With DFT-r2SCAN, we obtain for BaGe₇As₁₂ [R3̄] a mean electron effective mass of 0.50 m_e.
Calculations on ordered Ga₀.₂₅Al₀.₇₅P₀.₅Sb₀.₅ [Cm] with DFT-PBEsol yield a mean electron effective mass of 0.21 m_e.
Calculations on Cs2YbBr4 [I4/mmm] with DFT-r2SCAN yield a mean electron effective mass of 0.37 m_e.
Calculations on Be₃Ba₃AsP₂H₃ [R3] with DFT-PBEsol yield a mean electron effective mass of 1.67 m_e.
With DFT (LDA), we obtain for ordered In₀.₆₂₅Ga₀.₃₇₅Te₀.₅Se₀.₅ [Cm] (remark: doubtful: the gap is so narrow that the bands may be inverted) a mean electron effective mass of 0.25 m_e.
With PBEsol+U, we obtain for BaSrNi2O6 [P-6m2] a mean electron effective mass of 1.39 m_e.
Calculations on AlGaSTe₂ [Cc] with DFT-PBEsol yield a mean electron effective mass of 0.36 m_e.
With HLE16, we obtain for ordered Cd₀.₄Zn₀.₆Se₀.₄Te₀.₆ [Cm] a mean electron effective mass of 0.16 m_e.
Calculations on a sheet of InSbSe [Pm] (1 layer) with PBEsol+D3 yield a mean electron effective mass of 0.19 m_e.
With r²SCAN+D4, we obtain for BiSb₃SeTe₅ [Cm] a mean electron effective mass of 0.14 m_e.
With DFT-PBEsol, we obtain for CdRb₂Cl₂Br₂ [I4/mmm] a mean electron effective mass of 0.44 m_e.
Calculations on TaNaN₂ [I4̄2d] with TASK yield a mean electron effective mass of 0.65 m_e.
With DFT-r2SCAN, we obtain for InCuMg₂S₄ [I4̄2m] a mean electron effective mass of 0.23 m_e.
Calculations on CsLiSeO4 [F-43m] with TM yield a mean electron effective mass of 0.58 m_e.
Calculations on NbTaCdO₆ [Cm] with MS-PBEl (remark: doubtful) yield a mean electron effective mass of 2.49 m_e.
Calculations on Pb₂Na₂S₃ [C2/m] with DFT (LDA) yield a mean electron effective mass of 0.43 m_e.